Simulation summary

crystal	symmetry	method	remark	result
La$_{6}$SbS$_{5}$	C2/m, no. 12	r2SCAN+rVV10	-	C$_{46}$ 28.5 GPa
CuRu$_{3}$Zr$_{4}$	Pmmm, no. 47	r²SCAN	-	C$_{11}$ 308 GPa; C$_{12}$ 117 GPa; C$_{13}$ 114 GPa; C$_{22}$ 264 GPa; C$_{23}$ 127 GPa; C$_{33}$ 268 GPa
Cu2MnCr3Se8	R-3m	r²SCAN	-	C$_{11}$ 119 GPa; C$_{12}$ 57.9 GPa; C$_{13}$ 57.4 GPa; C$_{33}$ 120 GPa; C$_{44}$ 29.7 GPa; C$_{14}$ 1.3 GPa
cesium hexachloroantimonate(V)	C2/c, no. 15	r2SCAN+rVV10	-	C$_{11}$ 27.2 GPa; C$_{12}$ 7.6 GPa; C$_{13}$ 9.1 GPa; C$_{22}$ 21.7 GPa; C$_{23}$ 8.3 GPa; C$_{33}$ 27.8 GPa
Zn$_{2}$Pt$_{6}$Pd	C2/m, no. 12	r²SCAN	-	C$_{44}$ 45.8 GPa; C$_{55}$ 79.0 GPa; C$_{66}$ 57.7 GPa; C$_{15}$ 24.8 GPa; C$_{25}$ -32.1 GPa; C$_{35}$ 25.8 GPa
Pt$_{8}$B$_{2}$P	C2/m, no. 12	r²SCAN	-	C$_{11}$ 268 GPa; C$_{12}$ 170 GPa; C$_{13}$ 178 GPa; C$_{22}$ 254 GPa; C$_{23}$ 171 GPa; C$_{33}$ 232 GPa
Rh$_{2}$NiMn	P4/mmm, no. 123	r²SCAN	-	C$_{11}$ 310 GPa; C$_{12}$ 143 GPa; C$_{13}$ 179 GPa; C$_{33}$ 263 GPa; C$_{44}$ 146 GPa; C$_{66}$ 122 GPa
NiTiMg	P4/nmm, no. 129	r²SCAN	-	C$_{11}$ 149 GPa; C$_{12}$ 50.5 GPa; C$_{13}$ 63.9 GPa; C$_{33}$ 88.6 GPa; C$_{44}$ 55.0 GPa; C$_{66}$ 54.3 GPa
α-MnSe	Fm-3m	r²SCAN	-	C$_{11}$ 132 GPa; C$_{12}$ 42.6 GPa; C$_{44}$ 38.6 GPa
C$_{6}$H$_{8}$Cl$_{2}$CuN$_{4}$	P$\bar{1}$, no. 2	r2SCAN+rVV10	-	C$_{44}$ 16.2 GPa; C$_{55}$ 7.6 GPa; C$_{66}$ 4.8 GPa; C$_{14}$ -2.9 GPa; C$_{15}$ -1.1 GPa; C$_{16}$ 0.5 GPa
Y10Si17	Imm2	r²SCAN	-	C$_{44}$ 70.3 GPa; C$_{55}$ 78.9 GPa; C$_{66}$ 78.0 GPa
ScZrZnAl	P4mm	r²SCAN	-	C$_{11}$ 129 GPa; C$_{12}$ 78.6 GPa; C$_{13}$ 85.3 GPa; C$_{33}$ 116 GPa; C$_{44}$ 92.1 GPa; C$_{66}$ 79.6 GPa
Ni$_{6}$MgSi$_{6}$	P6/mmm, no. 191	r²SCAN	-	C$_{11}$ 282 GPa; C$_{12}$ 125 GPa; C$_{13}$ 96.1 GPa; C$_{33}$ 454 GPa; C$_{44}$ 72.4 GPa
RhTe$_{5}$	Cmmm, no. 65	r2SCAN+rVV10	elastically unstable	C$_{44}$ -5.9 GPa; C$_{55}$ 13.7 GPa; C$_{66}$ 23.9 GPa
InKS$_{2}$	C2/c, no. 15	r2SCAN+rVV10	-	C$_{44}$ 2.9 GPa; C$_{55}$ 3.3 GPa; C$_{66}$ 24.8 GPa; C$_{15}$ -1.9 GPa; C$_{25}$ -1.6 GPa; C$_{35}$ -4.0 GPa
CrAl$_{2}$S$_{4}$	I$\bar{4}$, no. 82	r²SCAN	-	C$_{11}$ 75.6 GPa; C$_{12}$ 30.0 GPa; C$_{13}$ 36.2 GPa; C$_{33}$ 47.4 GPa; C$_{44}$ 29.3 GPa; C$_{66}$ 24.0 GPa